Calculations on a surface Cu atom (bonded to 9 Cu, and to C of the adsorbate; 0.1 Å above the adsorbate-free surface's top heavy atom) beside intact adsorbed (1,3-cyclohexadiene)(methylcyclopentadienyl)iridium on bare Cu(111) (coverage 0.67 per nm²) with PBEsol ΔSCF on r²SCAN+rVV10 geometries (remark: its lab check passed, but had no case like this; partly dissociated, with a bond stretched by over 18%) yield a Cu 2p3/2 BE (vs. EF, one-point calibration to experiment) of 932.67 eV and a Cu 2p3/2 chemical shift referenced to the substrate's own Cu 2p3/2 line of -0.14 eV.